Simulation summary

crystal  space group  method  compression modulus [GPa]
La4PTe2S  P2/m  r2SCAN+rVV10  69
monoclinic Ag2Ca3Sr2  C2/m  r2SCAN  22
orthorhombic Ga3Ca2  Fdd2  r2SCAN  50
rhombohedral In2ScYO6  R3  r2SCAN  169
Mg2ZrTiN4  P2/m  r2SCAN  202
Ca4C3S  R3m  r2SCAN+rVV10  50
monoclinic Zr3CN2  C2/c  r2SCAN  251
tetragonal GaPd4Mg3  I4/mmm  r2SCAN  116
tetragonal AlGa2Ti4Ge5  I-4m2  r2SCAN  118
tetragonal AgRh3Hf8  P4/mmm  r2SCAN  145
hexagonal Ni3La2Ge  P-6m2  r2SCAN  92
monoclinic neodymium(III) sulfate (Nd2(SO4)3)  C2/c  r2SCAN  63
monoclinic CaNiS2O8  C2/m  r2SCAN+U  70
NiAl2O4  Imma  r2SCAN+U  226
monoclinic Y2LaCs3S6  C2/m  r2SCAN+rVV10  45
trigonal Sn2AgPd2  P-3m1  r2SCAN  107
orthorhombic VSc2C3  Pbam  r2SCAN  189
Fe2Pt3Al  Cmmm  r2SCAN  212
monoclinic ZnAu4Pd  C2/m  r2SCAN  153
orthorhombic ZnNi6Fe5  Immm  r2SCAN  187
Mg4Au2Ga5  P2/m  r2SCAN  67
AgTi4(PO4)6  P-1  r2SCAN  70
PtCu5Au2  I4/mmm  r2SCAN  172
tetragonal FeCrTa2  P4/mmm  r2SCAN  228